Computed values

When (benzene)(1,3-cyclohexadiene)ruthenium adsorbed on a full inhibitor layer of bis(dimethylamino)dimethylsilane (bound by SiMe2(NMe2)2 + H* → SiC4H12N* + C2H7N; 0.7 per nm²) on methylated amorphous SiO2 (a model of SiOCH), with 2.8 Si-CH3 and 1.4 OH per nm² (1.45 nm² cell) is calculated with transition-state theory on HSE06-D3(BJ)//r²SCAN+rVV10 (remark: not checked against measurements; one patch of a glass that a learned potential made; the slab may have a lower form; with estimated vibrations), the E$_{a}$(molecular desorption, 250 °C) in the Arrhenius rate law is 0.65 eV, the log10 of the molecular desorption rate constant in s⁻¹ at 150 °C is 10.1, the log10 of the molecular desorption rate constant in s⁻¹ at 250 °C is 11.6 and the log10 of the molecular desorption rate constant in s⁻¹ at 350 °C is 12.6.
We ran harmonic transition-state theory on rev-vdW-DF2 on the reaction Mo(cyclo[C(CH2CH2)CHCHCHCH])(EtCp)* → Mo(EtCp)* + cyclo[C(CH2CH2)CHCHCHCH]* on Mo(110) (remark: this method missed its lab check on barriers) and found that its log10 of the rate constant of the forward reaction in s⁻¹ at 200 °C is 5.7, its log10 of the rate constant of the forward reaction in s⁻¹ at 300 °C is 7.1, its log10 of the rate constant of the forward reaction in s⁻¹ at 400 °C is 8.1 and its lg(k$_{rev}$/s⁻¹) at 300 °C, site-normalised, unit coverages is 6.3.
When the reaction IrCp(CO)2* → Ir(CO)2* + (Cp)* on Ir(111) is calculated with RPBE//rev-vdW-DF2 (remark: this method puts whole depositions too far uphill), the energy of reaction with all species adsorbed separately is -0.46 eV.
We ran DFT-r2SCAN on Hg on In's site in bixbyite In2O3 [Ia-3] (in its lowest form at each charge) (remark: the supercell may bias an open shell's anisotropy; not checked against measurements) and found that its biaxial strain coefficient of the defect formation energy ((001) plane, tensile positive), lowest value over all orientations, charge state 0 is -61 meV/%, its max. slope of formation energy vs. (001) biaxial tensile strain across orientational variants of the defect, charge 0 is -38 meV/%, its strain derivative of the defect formation energy for uniaxial stress along [110] (tensile strain positive), charge state 0, minimum over defect orientations is -34 meV/% and its highest slope of formation energy vs. tensile strain among defect orientations, uniaxial stress along [110], charge 0 is 8 meV/%.